At the DFT (r2SCAN) level, monoclinic F6KRb2Y shows a net magnetic moment μ of 0.00 μB/atom.
According to DFT (r2SCAN), UNi2As2 [P4/nmm] (remark: the magnetic order is undecided) has a net magnetic moment μ of 0.00 μB/atom.
At the DFT (r2SCAN) level, the (001) facet of orthorhombic IrLuSi [No. 62] shows a surface energy per unit area of 1.99 J/m^2.
At the DFT (PBEsol) level, tetragonal Ba2MgZn2 [No. 127] shows a volume of 31.0 Å^3/atom.
According to the Bethe-Salpeter equation (on r2SCAN's bands, from HSE06's gap), orthorhombic Rb2ZrO3 (rubidium zirconate) [No. 63] (gap: HSE06) has an optical gap (first bright exciton, based on the HSE06 fundamental gap) of 4.21 eV.
According to r2SCAN+U, cubic MnO6Sr2Zr [No. 225] has a volumetric mass density of 5.58 g/cm³.
According to r2SCAN+rVV10, cubic AcKPb2 [No. 225] has a net magnetic moment μ of 0.00 μB/atom.
According to r2SCAN+U, triclinic Ga2Ni4O17Sr6 [No. 2] has a heat of formation of -2.07 eV per atom.
According to DFT (PBE), the (112) surface of BaAg2Al2 [I4/mmm] has a surface energy per unit area of 0.61 J/m^2.
At the DFT (r2SCAN) level, the (13-41) surface of BaNi12Be6 [R-3m] (no spin) shows an E_vac − EF of 4.29 eV.
At the DFT (r2SCAN) level, dolomite-type B2BaO6Sn shows a heat of formation of -2.61 eV per atom.
According to r2SCAN, MoS2, doped with 10^20.5 cm⁻³ Nb, grown at 1100 °C with anion share 0.3 has a log₁₀ of the hole density in cm⁻³ of 20.50 and a dopant chemical potential relative to saturation of -0.0349 eV.
At the DFT (r2SCAN) level, monoclinic O22Sn8Zr3 [No. 4] shows a net magnetic moment μ of 0.00 μB/atom.
According to r2SCAN+rVV10, tetragonal HfOSe [No. 129] has a volume of 14.6 Å^3/atom.
At the DFT (r2SCAN) level, orthorhombic ScPO4 (scandium orthophosphate) [No. 63] (spin-unpolarized) shows a heat of formation of -3.10 eV per atom.
At the DFT (r2SCAN) level, tetragonal CaCs2I4 [No. 139] shows a clamped-ion permittivity ε∞ computed with the r2SCAN functional of 3.01.
According to GW (G0W0 from r2SCAN), scheelite-type barium tungstate has a computed bandgap of 7.36 eV.
According to DFT (r2SCAN), tetragonal Nb4NiSiSn2 [No. 140] has a heat of formation of -0.40 eV per atom.
At the DFT (r2SCAN) level, orthorhombic GeSb3Zr2 [No. 26] shows a heat of formation of -0.65 eV per atom.
According to PBEsol, Si: silicon with 1 N and 1 H added, and 3 Si removed, in charge state −2, structure 40558a has an energy difference ΔE with respect to the starting configuration of -1.58 eV.
At the a fit to the RPA's screening (on r2SCAN's bands) level, BiICl2 [P-1] shows a screening wavenumber of 1.14 Å⁻¹.
According to hybrid DFT (HSE06), pyrochlore cadmium pyroniobate has a computed bandgap of 3.56 eV.
At the PBE barriers and bonds in kinetic Monte Carlo level, Pd grown on Rh(100) at 410 K with a deposition rate of 0.5 ML/s shows a log₁₀ of the nucleation density in islands/cm² of 12.83 and an exposed seed area fraction after 1 ML of deposition of 18.7 %.
According to r2SCAN+rVV10, hexagonal Ba3MgS3Se2 [No. 193] has a volume of 26.3 Å^3/atom.
At the diode avalanche simulation with ionisation coefficients from HSE06-matched PBE bands and PBE phonons level, an Al3GaAs4 region 0.6 µm thick with a doping level of 1 × 10¹⁵ cm⁻³ shows a reverse breakdown voltage VBR of 27.6 V.
According to HSE06 defect energies in mass action, WSe2 containing 10^20.3 Nb atoms/cm³, grown at 1100 °C and anion richness 0.8 (0 = anion-poor, 1 = anion-rich) has a log₁₀ of the hole density in cm⁻³ of 20.30 and a dopant chemical potential relative to saturation of -0.361 eV.
According to DFT (r2SCAN), hexagonal N7Si4SrY [No. 186] has a clamped-ion permittivity ε∞ computed with the r2SCAN functional of 4.71.
According to HSE06, with the vacuum from r2SCAN+rVV10, the (100) facet of orthorhombic Ba4BeP4Zn [No. 23] has an ionization energy (HSE06) of 2.66 eV and a HSE06 electron affinity of 1.50 eV.
According to r2SCAN+rVV10, the (001) facet of tetragonal Bi2Ca2ORa2 [No. 139] has a semilocal ionization energy of 2.65 eV and an E_vac − E_CBM (semilocal DFT) of 1.94 eV.
According to DFT (PBE), cubic Ir2Sr [No. 227] has a volumetric mass density of 13.50 g/cm³, an E_coh per atom of 5.68 eV per atom and a density of states at the Fermi level of 1.25 per eV per atom.
According to RPBE, the (101) surface of ZrGeSb [Pnma] has a RPBE adsorption energy of H of -0.35 eV, a DFT-RPBE CH3 adsorption energy of 0.57 eV and a relative adsorption energy Ead(H) − Ead(CH3) at the RPBE level of -0.92 eV.
According to r2SCAN+rVV10, monoclinic C6K2Th [No. 15] has a volumetric mass density of 3.57 g/cm³, a formation energy with respect to competing phases of 477 meV per atom and an E_coh per atom of 5.73 eV per atom.